Computed values

| Formula | Symmetry | Theory | Remark | top zone-centre optical mode [cm⁻¹] |
|---|---|---|---|---|
| O4SiTi | #31 | rigid-ion Morse (force field) | without LO-TO splitting | 956 |